RuO3 adsorbed on Al/Ru-terminated RuAl(110) by detailed balance with unit sticking on rev-vdW-DF2 (remark: this method missed its lab check on binding energies; some starts fell apart, so it may be short-lived) -> log10 of the desorption rate constant in s⁻¹ (200 °C) -38.4, log10 of the desorption rate constant in s⁻¹ (300 °C) -28.6, log10 of the desorption rate constant in s⁻¹ (400 °C) -21.8
hydroxylated α-cristobalite SiO2(101) (single silanols, 4.9 OH/nm²), Sb atom (in C4H9O2Sb; bonded to 2 O, and to O of the surface) of the adsorbed product of the step O-Sb(OEt)2* + H → O-Sb(OEt)(OCHMe)* + H2 (earlier: Sb(OEt)3 binds at O-H and loses OEt as EtOH), surface coverage 0.61 nm⁻² by HSE06 ΔSCF on r²SCAN+rVV10 geometries (remark: not checked against measurements; the product may have lower forms; less sure, as electrons probably drifted into a level that the hole pulls down) -> core-level Sb 3d5/2 binding-energy shift (relative to Sb bonded to 3 O in gaseous Sb(OEt)3) 0.22 eV
amorphous ZnSnO3, one H2 molecule by PBE0-D3(BJ) on r²SCAN+rVV10 geometries (remark: not checked against measurements; a learned potential made the glass; for the intact gas, which may also react with the glass; in some cells a lower site may be missing) -> solution energy at the lowest site (from the free gas, negative if bound, median over 3 cells) 0.23 eV
substitutional defect Sc_Se in an unsupported 2H-WSe2 sheet one monolayer thick by hybrid DFT (HSE06) (remark: a lower bound, as the guest's own compounds aren't counted; not checked against measurements) -> formation energy when neutral (W-rich, with Sc from hcp Sc) 1.26 eV, formation energy when neutral (Se-rich, with Sc from hcp Sc) 2.23 eV
ZnTe, hydrogen in an interstitial position (H_i), N↑ − N↓ equivalent to 0 μB at q = +1 and 1 μB at q = 0 by DD-r²SCAN (remark: one charge is never the lowest (negative U); such values missed their lab check) -> emission width at 0 K (hole capture at charge 0) 0.23 eV
gas-phase dissociation CoCp(SMe2) → CoCp + Me2S by B2GP-PLYP-D3(BJ)//ωB97X-D3(BJ) (remark: not checked against measurements) -> bond dissociation energy at 0 K 1.53 eV
a-GaZnO (Ga:Zn = 5:1), O atom (bonded to 3 Ga; 3.66 Å from the defect) at interstitial H (charge +1; as a hydroxyl; nearest metals Ga at 2.3 Å, Ga at 2.4 Å, Ga at 2.5 Å, Ga at 2.6 Å and Ga at 3.4 Å) by DFT (r2SCAN) (remark: such values missed their lab check; a learned potential made the glass; includes a lasting rearrangement of the glass) -> quadrupole coupling C_Q of ¹⁷O 6.26 MHz, field-gradient asymmetry η 0.38
amorphous mixed oxide of indium, gallium and zinc in the atomic proportions 4:2:3, O atom (bonded to 4 Ga; to 3 Ga without the defect; 3.86 Å from the defect) at an O vacancy with one H 2.8 Å away (charge -1; as H on metal; the missing O was bonded to 3 In; the metals nearest to the vacant site are In at 1.9 Å, In at 2.0 Å, In at 2.5 Å, In at 3.1 Å and In at 3.2 Å) by HSE06 on r²SCAN geometries (remark: such values missed their lab check; a learned potential made the glass; metals trap two of the electrons, and in HSE06 such forms are almost never as stable as charge +1) -> quadrupole coupling C_Q of ¹⁷O -3.01 MHz
amorphous In-Ga oxide (In:Ga = 2:1), O atom (bonded to 4 In; to 3 In without the defect; 2.41 Å from the defect) at an O vacancy holding one H (charge -1; as H on metal; the missing O was bonded to 2 In and 1 Ga; nearest metals In at 1.6 Å, Ga at 1.8 Å, In at 2.2 Å, In at 3.5 Å and In at 3.5 Å) by DFT (r2SCAN) (remark: such values missed their lab check; a learned potential made the glass; it may ionize in a larger cell; metals trap two of the electrons, and in HSE06 such forms are almost never as stable as charge +1) -> quadrupole coupling C_Q of ¹⁷O -2.00 MHz, field-gradient asymmetry η 0.07
bare β-Ga2O3(010), reaction Ga* + 3 HCl(g) + 2 NMe3(g) → Ga vacancy holding 3 H + GaCl3(NMe3)2(g) at a top Ga atom (originally bonded to 3 O), 1.37 nm² cell by HSE06-D3(BJ)//r²SCAN+rVV10 (remark: not checked against measurements; the surface is metastable, as it has a lower form) -> overall reaction energy per atom removed -6.26 eV
adsorbate-free Co (0001) facet, C atom (bonded to 2 H and C, and to 2 Co of the surface; one of 2 alike) of intact adsorbed C2H4, surface coverage 1.19 nm⁻² by r²SCAN on r²SCAN+rVV10 geometries -> Bader charge of C (ground state) -0.35 e, Bader charge of C (with the core hole, counting its charge) -1.20 e, adsorbate's gain of Bader electrons with the core hole (which overstates the charge transfer) 0.81
product complex of the gas-phase silylation Rh(acac)(cod) + SiHCl3 → Rh(SiCl3)(cod) + Hacac, singlet; Hacac: acetylacetone (enol), acac: acetylacetonate, cod: 1,5-cyclooctadiene by ωB97M-V//ωB97X-D3(BJ) (remark: not checked against measurements) -> enthalpy at 298 K relative to the separated reactants -16.4 kJ/mol